Calculated properties

Crystal; Symmetry; System; Theory; Calculated energy gap [eV]; expt.
CrTiP; P-62m; biaxially strained by +2.4% in the (0001) plane, cell otherwise fixed; HSEsol; 0.00; -
Mo6WTa2; C2/m; [001] axis strained uniaxially by -2%; r²SCAN; 0.00; -
orthorhombic-I ZrO2; -; [010], [001] shear strain component = +4.5%; r²SCAN; 4.25; unstrained ZrO2 (phase not stated): band gap 5.8 eV (indirect)
Pb5Mg2S5Se2; Cm; -; DD-r2SCANH; 1.19; -